Calculated properties

HISS predicts that Ti on Zr's site in monoclinic ZrO2 (P21/c) (net spin 1 μB at charge +1 and 0 μB at charge 0) (remark: the same atoms are lower as another defect; from an extrapolated curve; such values missed their lab check) has a reorganization energy in charge state +1, from the optimized geometry of charge state 0 of 1.46 eV and a S_HR in charge state +1, from the geometry of charge state 0 of 35.
HSE06 on r2SCAN geometries predicts that an O atom (bonded to 2 In and 1 Ga; 2.57 Å from the defect) at interstitial H (charge -1; as a hydroxyl; nearest metals Ga at 2.5 Å, In at 2.5 Å, In at 2.7 Å, In at 2.7 Å and In at 2.8 Å) in amorphous In-Ga oxide (In:Ga = 1:1) (remark: such values missed their lab check; a learned potential made the glass; it may ionize in a larger cell; metals trap two of the electrons, and in HSE06 such forms are almost never as stable as charge +1; includes a lasting rearrangement of the glass) has a ¹⁷O C_Q of 5.28 MHz.
RPBE on r2SCAN geometries predicts that solute Ca atoms in rhodium metal (Fm3̄m) (remark: the same calculation in r2SCAN missed its lab check on differences between solutes) has an equilibrium E_a for diffusion via vacancies, from the ground-state site of 2.91 eV.
HSE06 hybrid DFT gives a Ga-for-Si substitution neighboring interstitial Na (Ga_Si–Naᵢ) in low quartz (silica) (charge +1, spin 1/2, about C1 symmetry, nucleus: Na with 6 O at 2.18 to 2.58 Å, part of the defect, 3.47 Å from the atom with the most spin) (remark: HSE06, which gave the structure, may spread the hole too far; the isotropic part lacks core polarization) an isotropic hyperfine constant A_iso of ²³Na of -0.02 MHz and a ²³Na axial hyperfine parameter b (with A∥ = a + 2b) of 0.40 MHz.
rev-vdW-DF2 predicts that an adlayer of NiCp on Al-terminated Ni2Al3(10-11) (1.93 nm² cell) (remark: not checked against measurements; lies above a mixture of thinner and denser layers in rev-vdW-DF2) has a mean formation energy per adsorbate at 4.1 per nm², against Ni(s), CH₄(g) and H₂(g) of 4.45 eV.
r2SCAN meta-GGA gives a Zn atom (bonded to 4 O; 3.94 Å from the defect) at an O vacancy (charge 0; the missing O was bonded to 3 Ga and 1 Zn; nearest metals Ga at 1.6 Å, Ga at 1.7 Å, Ga at 2.1 Å, Zn at 2.4 Å and Ga at 3.1 Å) in amorphous Ga-Zn-O with Ga:Zn = 1:2 (remark: such values missed their lab check; a learned potential made the glass) a nuclear quadrupole coupling constant C_Q of ⁶⁷Zn of 23.1 MHz and an EFG tensor asymmetry of 0.41.
G0W0@ωB97X-D3(BJ)//ωB97X-D3(BJ) gives gaseous Mo(O)Et (name: ethyloxomolybdenum) (remark: not checked against measurements) a binding energy of occupied level 7 counted down from the HOMO, degenerate levels counted once of 12.1 eV, a binding energy of occupied level 8 counted down from the HOMO, degenerate levels counted once of 12.2 eV, a binding energy of occupied level 9 counted down from the HOMO, degenerate levels counted once of 12.5 eV, a binding energy of occupied level 10 counted down from the HOMO, degenerate levels counted once of 12.5 eV, a binding energy of occupied level 11 counted down from the HOMO, degenerate levels counted once of 13.3 eV and a binding energy of occupied level 12 counted down from the HOMO, degenerate levels counted once of 14.1 eV.
r2SCAN with HSE06 band edges predicts that B on O's site in ZrSiO4 (I41/amd) (remark: the carriers may be the host's own; a charge may not be stable; the host's gap may be too narrow) has a (-2/-3) thermodynamic transition level above the valence band edge of 5.81 eV and a (-2/-3) thermodynamic transition level below the conduction band edge of 0.64 eV.